With r²SCAN+U fit to orders, we obtain for BiMnO3 (P21/c) a magnon bandwidth from energy mapping of 186 meV, a Curie-Weiss temperature from energy mapping of 578 K, a TC^MFA (total-energy mapping) of 642 K and a spin-wave stiffness constant from a fit to the energies of magnetic configurations of 201 meV Å². In the lab, BiMnO3 (phase not stated) shows a Curie-Weiss temperature of 126 K.